Computed values

Formula & System & Method & Remark & ¹¹⁵In quadrupolar coupling constant C_Q [MHz] & EFG tensor asymmetry \\
\hline
low-density amorphous InGaZnO₄ (5.24 g/cm³) & In atom (bonded to 4 O; to 5 O without the defect; 3.16 Å from the defect) at an O vacancy (charge +2; the missing O was bonded to 3 In and 1 Zn; nearest metals In at 2.4 Å, In at 2.6 Å, Zn at 2.8 Å, In at 3.2 Å and Zn at 3.3 Å) & r2SCAN meta-GGA & such values missed their lab check, which had only other elements; a learned potential made the glass; includes a lasting rearrangement of the glass & 206 & 0.64 \\